First-principles data

| Crystal | Space group | Method | Median energy of the optical transitions [eV] |
|---|---|---|---|
| CaAg2Se2 | I4/mmm | PBEsol | 3.116 |
| caesium hexafluorotitanate | Fm-3m | vdW-DF2 | 11.34 |
| Rb2NaAlCl6 | Fm-3m | G0W0+BSE | 11.22 |
| sodium gallate | R-3m | HSE06+BSE | 6.630 |
| tin(IV) selenide | Fd-3m | HSE06+BSE | 4.406 |
| RbCs2OCl | P4/mbm | RS-DDH | 12.52 |
| Sr3Sc2O5Te | P4/mmm | r2SCAN | 6.836 |
| Ba2HfS4 | I4/mmm | PBEsol | 4.632 |